Computed values

Within DFT-HSE06, N on O's site in α-Al2O3 in R-3c (in its lowest form at each charge) (remark: the supercell may bias an open shell's anisotropy; not checked against measurements) is found to have a (0/-1) charge transition level above the VBM at -1.5% hydrostatic volume change of 2.959 eV, a (0/-1) charge transition level above the VBM at +1.5% hydrostatic volume change of 2.916 eV, an ε(0/-1) − E_VBM at -2% biaxial (001) strain of 2.944 eV, an ε(0/-1) − E_VBM at +2% biaxial (001) strain of 2.734 eV, an ε(0/-1) − E_VBM for the lowest-energy orientation under [100] uniaxial stress at -1% strain of 2.937 eV and an ε(0/-1) − E_VBM for the lowest-energy orientation under [100] uniaxial stress at +1% strain of 2.915 eV.
One impact of a neutral 15 eV Ar atom on bare W(110) (incident along the normal, aimed at a point 0.1 Å from the highest W atom, on a line that passes 0.10 Å from W at the top and 1.48 Å from W 2.1 Å below the top, slab at 0 K, at the moment of the greatest force on the projectile) was studied in DFT-r2SCAN (remark: not checked against measurements; one trajectory, not a mean), where its E_pot − E_pot(slab at rest, projectile at ∞) equals 13.02 eV.
Within r2SCAN+rVV10, a 2-atom Cu cluster on Si(111), with one CH3 on each top Si atom (lowest heaped or upright form) (remark: may include a change of the surface itself) is found to have a d_min(Cu-Cu) in the cluster of 2.19 angstrom, a minimum distance to surface H atoms of 1.88 angstrom, a Q_Bader of the cluster of -0.01 e, a μ_spin(cluster), Hirshfeld of 0.0 μB and a metal–support adhesion energy of the whole cluster, with the free cluster held in its adsorbed shape (positive if bound) of 0.77 eV.
Within DFT-r2SCAN, Si vacancy in Pt2Si in I4/mmm (remark: not checked against measurements; a lower path may exist) is found to have a pressure derivative of the migration enthalpy, ∂H_m/∂p, for jumps within the basal plane of 8.4 Å3, a Vineyard attempt frequency in the basal plane of 9.2 THz and a modulus of the saddle-point imaginary phonon frequency for migration perpendicular to the c axis of 4.9 THz.
A C atom (bonded to 3 H and Pt; one of 3 alike) of intact adsorbed Pt(MeCp)Me3 on bare a-InGaZnO4 (coverage 0.86 per nm²) was studied in PBEsol ΔSCF on r2SCAN+rVV10 geometries (remark: its lab check passed, but had no case like this; one small patch, and a learned potential made the glass), where its C 1s binding energy (referenced to the vacuum level of the adsorbate-free surface, calibrated to one measured line) equals 289.99 eV.
gaseous Li(dmae) (name: (2-dimethylaminoethoxo)lithium) was studied in ωB97M-V//ωB97X-D3(BJ), where its ΔE_relax (cation, neutral geometry → cation geometry) equals -0.34 eV.
monoclinic (P21/c) ZrO2 with Al on 6.25% of the cation sites and compensating vacancies on 1.56% of the O sites (clamped to the polar phase's (001) plane at -3% biaxial strain, in its own lowest orientation, one quasi-random Zr30Al2O63 cell) was studied in r2SCAN+rVV10 (remark: not checked against measurements), where its shortest axis of the pseudocubic unit cell equals 4.892 angstrom, its second-longest pseudocubic lattice parameter equals 5.099 angstrom and its largest of the three pseudocubic cell lengths equals 5.416 angstrom.
the reaction Ir(EtCp)(cod)* → Ir(EtCp)* + cod* on Ir(111) precovered with 7.4 O per nm² (1.61 nm² cell, cod: 1,5-cyclooctadiene) was studied in r2SCAN+rVV10//rev-vdW-DF2 (remark: the same calculation in rev-vdW-DF2 missed its lab check on clean surfaces' barriers; includes a transfer of charge that depends on the cell, and is probably overstated; DFT didn't follow the whole path), where its activation energy from the adsorbed reactant equals 1.90 eV.
Within DFT-HSE06, Nb on W's site beside N on S's site in free-standing monolayer 2H-WS2 (remark: such sites, shapes and spins missed their lab check) is found to have a M_tot (spin only, q = 0) of 0.0 μB, a nearest-neighbor Nb–N distance in charge state 0 of 2.00 angstrom, a Bader (QTAIM) charge of the Nb atom, q = 0 of 1.82 e, a nearest-neighbor N–W distance in charge state 0 of 1.98 angstrom, a Bader (QTAIM) charge of the N atom, q = 0 of -1.27 e and a M_tot (spin only, q = -1) of 1 μB.
the gas-phase dissociative electron attachment e⁻ + Al(tBu)3 → Al(tBu)2 + tBu⁻ was studied in PBE0-D3(BJ)//ωB97X-D3(BJ) (remark: not checked against measurements), where its thermodynamic threshold energy at 0 K equals 2.84 eV.
InO(g) + e⁻ → In(g) + O⁻(g) was studied in CCSD(T)//ωB97X-D3(BJ) (remark: not checked against measurements), where its thermodynamic threshold energy at 0 K equals 1.90 eV.
An O atom (in CHO2; bonded to C, and to Si of the surface) of reacted HCOOH (split into CHO2 (on Si) and H (on O)) on dried amorphous SiO2 surface with strained, exposed Si and a free OH density of 1.4 nm⁻² (coverage 0.69 per nm²) was studied in r2SCAN ΔSCF on r2SCAN+rVV10 geometries (remark: not checked against measurements; one small patch, and a learned potential made the glass; the surface is metastable, as it has a lower form; other products may be lower), where its O 1s core-level shift (CLS) from the line of O bound to C in gas-phase HCOOH equals 0.80 eV, its initial-state O 1s chemical shift referenced to C-bonded O in the free HCOOH molecule equals 1.99 eV and its core-hole screening part of the O 1s CLS relative to O bonded to C in an isolated HCOOH molecule equals -1.19 eV.
the gas-phase dissociative ionization e⁻ + TiHF → TiH + F⁺ + 2 e⁻ was studied in PBE0-D3(BJ)//ωB97X-D3(BJ) (remark: not checked against measurements), where its thermodynamic threshold energy at 0 K equals 23.59 eV.
A C atom (bonded to 2 H, C and Al; one of 2 alike) of intact adsorbed AlEt3 on clean Cu(111) (coverage 1.14 per nm²) was studied in r2SCAN on r2SCAN+rVV10 geometries, where its Bader atomic charge q(C) in the electronic ground state equals -0.56 e, its QTAIM charge of C in the presence of the core hole, including the hole's charge equals -1.29 e and its increase in the adsorbate's Bader electron population with the core hole (an overestimate of the charge transfer) equals 0.52.
the reaction Al(EtCp)(CH3)2* → Al(EtCp)(CH3)* + CH3* on Al-terminated RuAl(100) was studied in harmonic transition-state theory on RPBE//rev-vdW-DF2, where its lg(k_fwd/s⁻¹) at 200 °C equals 4.6, its lg(k_fwd/s⁻¹) at 300 °C equals 6.1, its lg(k_fwd/s⁻¹) at 400 °C equals 7.3, its log10 of the reverse reaction rate per site in s⁻¹ at unit coverages and 300 °C equals 7.0 and its log10 of the reactive sticking coefficient at 300 °C equals -11.8.
Within rev-vdW-DF2, CH2C(C)C(CH2)CH2 adsorbed on Ru(10-15) is found to have a net atoms-in-molecules (AIM) charge of the adsorbate of -0.93 e, a ΔΦ_ads at an area of 1.35 nm² per adsorbate of -0.35 eV and an ω_max of the adsorbate (harmonic) of 3140 cm^-1.